1. the reactant complex of the gas-phase oxidative addition Pt(CH3)2 + H2O → PtH(CH3)2(OH), singlet: PW6B95-D3(BJ)//ωB97X-D3(BJ) (remark: not checked against measurements) enthalpy at 298 K relative to the separated reactants -44.7 kJ/mol
2. pre-abstraction complex for Ti(CH3)Cl3 + H → Ti(CH3)Cl2 + HCl (gas phase), spin multiplicity 2: PW6B95-D3(BJ)//ωB97X-D3(BJ) (remark: not checked against measurements) enthalpy at 298 K relative to the separated reactants -1.6 kJ/mol
3. reactant complex (RC) for the ligand-exchange reaction GeCl4 + Al(C2H5)3 → GeCl3CH2CH3 + Al(C2H5)2Cl in the gas phase, 2S+1 = 1: ωB97M-V//ωB97X-D3(BJ) (remark: not checked against measurements) enthalpy at 298 K relative to the separated reactants -24.8 kJ/mol
4. intermediate formed when NbCl5 undergoes gas-phase ligand exchange with AlI3 to yield NbCl4I and AlClI2, spin multiplicity 1, containing both the breaking and the forming bonds: PW6B95-D3(BJ)//ωB97X-D3(BJ) (remark: not checked against measurements) enthalpy at 298 K relative to the separated reactants -94.5 kJ/mol
5. pre-abstraction complex for Ta(CH3)3Cl2 + H → Ta(CH3)3Cl + HCl (gas phase), spin multiplicity 2: PBE0-D3(BJ)//ωB97X-D3(BJ) (remark: not checked against measurements; strong spin-orbit coupling is left out) enthalpy at 298 K relative to the separated reactants -6.5 kJ/mol
6. the product complex of the gas-phase ligand exchange Pt(MeCp)(CH3)3 + AlCl3 → Pt(MeCp)(CH3)2Cl + Al(CH3)Cl2, singlet: PW6B95-D3(BJ)//ωB97X-D3(BJ) (remark: not checked against measurements) enthalpy at 298 K relative to the separated reactants -68.1 kJ/mol
7. the product complex of the gas-phase protolysis Ti(N(CH3)2)4 + N2H4 → Ti(N(CH3)2)3(NH2NH) + HN(CH3)2, singlet: PBE0-D3(BJ)//ωB97X-D3(BJ) (remark: not checked against measurements) enthalpy at 298 K relative to the separated reactants -38.1 kJ/mol
8. product complex of the gas-phase ligand exchange InCp + Al(CH3)3 → In(CH3) + Al(CH3)2Cp, 2S+1 = 1: r2SCAN-D4//ωB97X-D3(BJ) (remark: not checked against measurements) enthalpy at 298 K relative to the separated reactants 47.2 kJ/mol
9. product complex of the gas-phase reaction RuCp2 + SiH(NH2)3 → RuHCp + Si(NH2)3(cyclo[CHCHCHCHCH]), singlet; second reactant: a molecular model of a hydride on nitride; surface modeled: silicon nitride: ωB97M-V//ωB97X-D3(BJ) (remark: not checked against measurements) enthalpy at 298 K relative to the separated reactants 83.4 kJ/mol
10. an intermediate of the gas-phase ligand exchange NbBr5 + Al(CH3)3 → Nb(CH3)Br4 + Al(CH3)2Br, singlet, with both the old and the new bonds: PW6B95-D3(BJ)//ωB97X-D3(BJ) (remark: not checked against measurements) enthalpy at 298 K relative to the separated reactants -79.4 kJ/mol
11. intermediate formed when IrCl(CO)3 undergoes gas-phase ligand exchange with AlH(CH3)2 to yield IrH(CO)3 and Al(CH3)2Cl, singlet spin state, has both the bonds the reaction breaks and those it forms, lies off the path: r2SCAN-D4//ωB97X-D3(BJ) (remark: not checked against measurements) enthalpy at 298 K relative to the separated reactants -176.4 kJ/mol
12. reactant complex of the gas-phase reaction Al(CH3CH(CH3)O)(CH3)2 + cyclo[OSiH2OSiH2] → Al(OSiH2OSiH2OCH(CH3)2)(CH3)2, singlet; second reactant: a molecular model of a siloxane ring of two Si; surface modeled: silica: PW6B95-D3(BJ)//ωB97X-D3(BJ) (remark: not checked against measurements) enthalpy at 298 K relative to the separated reactants -94.8 kJ/mol
13. product complex of the gas-phase ligand exchange Al(CH3CH(CH3)O)(CH3)2 + AlH3 → AlH(CH3CH(CH3)O)(CH3) + AlH2(CH3), 2S+1 = 1: r2SCAN-D4//ωB97X-D3(BJ) (remark: not checked against measurements) enthalpy at 298 K relative to the separated reactants -199.2 kJ/mol
14. the reactant complex of the gas-phase oxidative addition CuCl + HCl → CuHCl2, singlet: PW6B95-D3(BJ)//ωB97X-D3(BJ) (remark: not checked against measurements) enthalpy at 298 K relative to the separated reactants -76.1 kJ/mol
15. the reactant complex of the gas-phase insertion AlF3 + SiCl2 → Al(SiCl2F)F2, singlet: ωB97M-V//ωB97X-D3(BJ) (remark: not checked against measurements) enthalpy at 298 K relative to the separated reactants -119.8 kJ/mol
16. product complex of the gas-phase protolysis Ir(MeCp)(chd) + N2H4 → Ir(NH2NH)(chd) + MeCpH, singlet; MeCpH: 1-methylcyclopentadiene, chd: 1,3-cyclohexadiene: PW6B95-D3(BJ)//ωB97X-D3(BJ) (remark: not checked against measurements) enthalpy at 298 K relative to the separated reactants 94.1 kJ/mol